- monoclinic hafnium(IV) oxide in P21/c, #14, nearest-neighbor Sn_Hf–Li_i pair, charge state +1: r²SCAN atoms-in-molecules (AIM) charge of one oxygen atom 3.1 Å from the defect's center -1.34 e, average net Bader charge of 2 hafnium atoms at a distance of 3.4 Å from the defect centre 2.64 e, atoms-in-molecules (AIM) charge of one oxygen atom 3.6 Å from the defect's center -1.36 e, atoms-in-molecules (AIM) charge of one hafnium atom 3.6 Å from the defect's center 2.66 e, atoms-in-molecules (AIM) charge of one hafnium atom 3.7 Å from the defect's center 2.63 e